Calculated properties

formula & symmetry & case & method & remark & result \\
\hline
VMo2Si6 (vanadium molybdenum silicide) & #69 & +1.5% (100) biaxial strain & PBE & - & calculated band gap 0.00 eV \\
ScAl3B2N6 & #156 & at a pressure of 16 GPa & PBE & - & lattice parameter a 2.939 angstrom; cell parameter along the c axis 14.57 angstrom; theoretical density 3.527 g/cm^3; mean nearest-neighbour distance 1.717 angstrom; shortest Al–X distance (X in the first shell) 1.815 angstrom; first-shell Al bond distance (max.) 1.872 angstrom \\
Fe-Ni-Zn compound Fe3Ni5Zn2 & #123 & - & MACE-MPA-0 (machine-learned potential) & - & lowest optical phonon frequency at Γ (imaginary shown as negative) 65.03 cm-1 \\
Pt3NiGeSi3 & #6 & - & PBE & - & near-Fermi-level density of states (DOS, window half-width ≈ 0.2 eV) 0.280 states/eV per atom \\
Ba-Gd compound BaGd & #221 & - & LDA & - & net magnetization 3.74 μB per atom \\
HfWO4 (hafnium tungsten oxide) & #7 & -0.75% (100) biaxial strain & PBE & - & lattice parameter a 5.245 angstrom; unit-cell parameter b 4.892 angstrom; cell parameter along the c axis 5.475 angstrom; theoretical density 10.20 g/cm^3; mean nearest-neighbour distance 1.992 angstrom; shortest Hf–X distance (X in the first shell) 2.032 angstrom \\
Ge2SbAlSe5 & #156 & +0.8% (0001) biaxial strain & HSE06@PBE & - & calculated smallest direct gap 0.812 eV \\
Sr-Zn-Bi compound Sr2ZnBi2 & #72 & under uniaxial strain of +1.2% in the [001] direction & PBE & doubtful & near-Fermi-level density of states (DOS, window half-width ≈ 0.2 eV) 0.084 states/eV per atom \\
Cd4PTe2Br & #25 & - & PBE & - & arithmetic mean of the Voigt and Reuss shear moduli 9.31 GPa; Young's modulus (Voigt–Reuss–Hill average) 24.97 GPa \\
Sr-Hg-Tl-In compound Sr2Hg4TlIn & #166 & - & PBEsol & - & lattice parameter a 5.283 angstrom; cell parameter along the c axis 25.95 angstrom; theoretical density 10.30 g/cm^3; mean nearest-neighbour distance 3.215 angstrom \\
WMoS4 & - & sheet, -1% biaxial strain in its plane & HSE06 & - & VBM depth below vacuum 6.20 eV \\
In7P3Sb4 & Imm2 & -0.5% uniaxial strain along [100] & PBE & - & calculated band gap 0.00 eV \\